Relaxed structures from a DFT study of a vacancy of Ge next to a vacancy of Ge in Ge (Fd-3m)

They can include metastable forms and reference structures, such as a clean host or a free molecule. Learned potentials proposed many of the starting structures, and made any amorphous part.

A periodic cell (Ge214, charge -3, net moment 0.5 μB), relaxed in HSE06:
214
Lattice="-16.9712 0.0001 0 -0.0001 16.9732 0 0 0 -16.9735" pbc="T T T"
Ge -16.265 0.711 -16.268
Ge -10.599 0.7 -16.263
Ge -4.94 0.702 -16.263
Ge -13.448 3.557 -16.264
Ge -7.759 3.556 -16.265
Ge -2.122 3.564 -16.266
Ge -10.599 6.378 -16.263
Ge -4.881 6.455 -16.286
Ge -13.466 9.195 -16.268
Ge -16.36 11.953 -16.313
Ge -10.596 12.01 -16.261
Ge -13.452 14.831 -16.27
Ge -7.737 14.814 -16.25
Ge -2.111 14.83 -16.277
Ge -16.344 6.438 -16.238
Ge -7.72 9.19 -16.247
Ge -4.665 11.842 -15.984
Ge -0.976 7.999 -15.137
Ge -12.027 2.126 -14.857
Ge -6.358 2.123 -14.853
Ge -0.715 2.13 -14.858
Ge -14.888 4.988 -14.87
Ge -12.03 7.792 -14.858
Ge -14.902 10.609 -14.864
Ge -9.161 10.607 -14.85
Ge -12.025 13.426 -14.855
Ge -6.285 13.369 -14.869
Ge -14.866 16.249 -14.857
Ge -9.175 16.245 -14.854
Ge -3.532 16.243 -14.855
Ge -9.177 4.967 -14.849
Ge -3.538 4.986 -14.849
Ge -6.266 7.839 -14.801
Ge -0.765 13.362 -14.847
Ge -4.703 9.449 -13.684
Ge -2.404 11.842 -13.723
Ge -7.739 6.391 -13.455
Ge -2.102 6.455 -13.506
Ge -16.383 9.163 -13.541
Ge -13.453 12.005 -13.455
Ge -16.297 14.813 -13.463
Ge -13.447 0.702 -13.445
Ge -7.779 0.709 -13.439
Ge -2.125 0.702 -13.448
Ge -10.609 3.549 -13.443
Ge -4.941 3.545 -13.447
Ge -16.277 3.556 -13.445
Ge -13.461 6.383 -13.448
Ge -10.597 9.197 -13.446
Ge -7.742 12.018 -13.425
Ge -10.605 14.841 -13.44
Ge -4.96 14.843 -13.427
Ge -0.82 10.627 -12.161
Ge -0.732 4.994 -12.061
Ge -14.912 7.807 -12.073
Ge -3.587 7.838 -12.121
Ge -6.286 10.548 -12.101
Ge -3.518 13.369 -12.102
Ge -14.861 2.127 -12.035
Ge -9.197 2.127 -12.028
Ge -3.535 2.123 -12.029
Ge -12.033 4.965 -12.034
Ge -6.358 4.956 -12.029
Ge -9.175 7.783 -12.033
Ge -12.026 10.605 -12.034
Ge -14.868 13.423 -12.041
Ge -9.183 13.426 -12.03
Ge -0.714 16.247 -12.039
Ge -12.027 16.259 -12.031
Ge -6.364 16.269 -12.023
Ge -2.141 9.19 -10.667
Ge -16.326 11.994 -10.683
Ge -2.137 14.814 -10.65
Ge -16.274 0.701 -10.621
Ge -10.611 0.705 -10.613
Ge -4.948 0.709 -10.608
Ge -13.443 3.541 -10.617
Ge -7.775 3.54 -10.612
Ge -2.122 3.556 -10.628
Ge -16.279 6.378 -10.627
Ge -10.605 6.375 -10.62
Ge -4.932 6.391 -10.648
Ge -13.464 9.193 -10.638
Ge -7.746 9.207 -10.641
Ge -10.606 12.017 -10.614
Ge -4.962 12.018 -10.645
Ge -13.447 14.839 -10.619
Ge -7.778 14.849 -10.609
Ge -12.025 2.124 -9.199
Ge -6.36 2.127 -9.19
Ge -0.714 2.125 -9.207
Ge -14.86 4.961 -9.206
Ge -9.19 4.959 -9.197
Ge -3.538 4.967 -9.21
Ge -12.031 7.787 -9.208
Ge -6.354 7.783 -9.212
Ge -0.724 7.798 -9.218
Ge -14.884 10.61 -9.23
Ge -9.179 10.601 -9.208
Ge -3.537 10.607 -9.226
Ge -12.026 13.429 -9.199
Ge -6.357 13.426 -9.204
Ge -0.717 13.419 -9.221
Ge -3.534 16.245 -9.212
Ge -14.857 16.26 -9.202
Ge -9.193 16.263 -9.194
Ge -13.44 0.704 -7.784
Ge -7.774 0.705 -7.776
Ge -2.125 0.7 -7.788
Ge -16.271 3.54 -7.787
Ge -10.605 3.539 -7.782
Ge -4.944 3.549 -7.778
Ge -13.439 6.371 -7.785
Ge -7.767 6.375 -7.781
Ge -2.124 6.378 -7.788
Ge -16.275 9.196 -7.789
Ge -10.603 9.196 -7.783
Ge -4.941 9.197 -7.789
Ge -13.452 12.014 -7.793
Ge -7.773 12.017 -7.781
Ge -2.127 12.01 -7.79
Ge -16.274 14.836 -7.793
Ge -10.608 14.845 -7.778
Ge -4.947 14.841 -7.781
Ge -14.853 2.123 -6.37
Ge -9.187 2.124 -6.362
Ge -3.531 2.126 -6.36
Ge -12.019 4.956 -6.367
Ge -6.354 4.965 -6.353
Ge -0.709 4.961 -6.368
Ge -14.855 7.785 -6.367
Ge -9.179 7.787 -6.355
Ge -3.53 7.791 -6.357
Ge -12.027 10.605 -6.36
Ge -6.353 10.605 -6.36
Ge -0.716 10.604 -6.358
Ge -14.86 13.426 -6.364
Ge -9.188 13.429 -6.36
Ge -3.532 13.425 -6.361
Ge -12.022 16.263 -6.364
Ge -6.356 16.259 -6.359
Ge -0.712 16.252 -6.367
Ge -16.268 0.702 -4.955
Ge -13.435 3.538 -4.951
Ge -10.602 0.704 -4.947
Ge -4.942 0.702 -4.94
Ge -7.77 3.541 -4.943
Ge -2.124 3.557 -4.938
Ge -16.271 6.375 -4.945
Ge -10.601 6.371 -4.947
Ge -4.94 6.383 -4.926
Ge -13.451 9.198 -4.935
Ge -7.749 9.193 -4.922
Ge -2.119 9.195 -4.921
Ge -16.274 12.017 -4.934
Ge -10.594 12.014 -4.934
Ge -4.932 12.005 -4.933
Ge -13.437 14.843 -4.95
Ge -7.768 14.839 -4.939
Ge -2.118 14.831 -4.935
Ge -12.017 2.123 -3.533
Ge -6.353 2.127 -3.525
Ge -0.706 2.126 -3.54
Ge -14.848 4.955 -3.538
Ge -9.181 4.961 -3.526
Ge -3.518 4.988 -3.498
Ge -12.02 7.785 -3.531
Ge -6.314 7.807 -3.474
Ge -0.699 7.777 -3.504
Ge -14.884 10.592 -3.502
Ge -9.157 10.61 -3.502
Ge -3.524 10.609 -3.484
Ge -12.022 13.426 -3.526
Ge -6.347 13.423 -3.518
Ge -0.724 13.404 -3.496
Ge -3.531 16.249 -3.52
Ge -14.852 16.26 -3.534
Ge -9.185 16.26 -3.529
Ge -13.431 0.702 -2.118
Ge -7.766 0.701 -2.112
Ge -2.12 0.711 -2.121
Ge -16.265 3.54 -2.121
Ge -10.6 3.54 -2.115
Ge -4.943 3.556 -2.109
Ge -13.442 6.375 -2.115
Ge -7.76 6.378 -2.107
Ge -10.598 9.196 -2.11
Ge -13.452 12.017 -2.112
Ge -7.704 11.994 -2.06
Ge -16.269 14.843 -2.117
Ge -10.594 14.836 -2.112
Ge -4.924 14.813 -2.089
Ge -2.151 6.438 -2.042
Ge -16.34 9.237 -2.046
Ge -4.846 9.162 -2.003
Ge -2.075 11.953 -2.026
Ge -14.846 2.126 -0.708
Ge -9.179 2.126 -0.701
Ge -3.529 2.13 -0.7
Ge -12.018 4.961 -0.705
Ge -6.326 4.994 -0.682
Ge -0.698 4.97 -0.717
Ge -14.882 7.777 -0.715
Ge -9.169 7.798 -0.69
Ge -12.028 10.604 -0.699
Ge -14.89 13.405 -0.691
Ge -9.166 13.419 -0.697
Ge -6.348 16.247 -0.7
Ge -12.019 16.252 -0.703
Ge -0.709 16.268 -0.705
Ge -6.227 10.627 -0.594
Ge -3.541 13.362 -0.65
Ge -0.951 10.337 -0.463
Ge -3.251 7.999 -0.438
